{"formula": "surface-bound C2H6 on silicon-terminated NbSi2(10-12)", "xc": "r²SCAN+rVV10//rev-vdW-DF2", "remark": "the same calculation in rev-vdW-DF2 missed its lab check on binding energies", "harmonic ΔG_ads at 200 °C, 10 Pa [eV]": 0.72, "harmonic ΔG_ads at 300 °C, 10 Pa [eV]": 0.91, "harmonic ΔG_ads at 400 °C, 10 Pa [eV]": 1.09}
{"formula": "gas-phase dissociative electron attachment e⁻ + Ta(NtBu)(OH)3 → Ta(NtBu)(OH)2 + OH⁻", "xc": "B2GP-PLYP-D3(BJ)//ωB97X-D3(BJ)", "remark": "not checked against measurements", "thermochemical threshold at 0 K [eV]": 3.72}
{"formula": "vacuum-separated ZrO2 (001) slab containing 12 cation planes and constructed from the non-centrosymmetric orthorhombic structure (space group Pca2_1)", "case": "P ∥ c, OH⁻(ads) on the P+ face and H⁺(ads) on the P− face, 1 of each per 27 Å² cell", "xc": "one-shot HSE06 on r²SCAN+rVV10 orbitals and geometries", "remark": "not checked against measurements; rough, as the bare film leaves this phase", "reaction energy ΔE per +/− charge pair deposited on the surfaces of the adsorbate-free slab, with H2O as reactant (negative if downhill) [eV]": -0.826}
{"formula": "rock salt Ga0.75Sc0.25N with In on 16.7% of the cation sites", "case": "stress-free, one quasi-random Ga28Sc12In8N48 cell", "xc": "r2SCAN", "remark": "not checked against measurements", "lattice constant a [Å]": 4.381}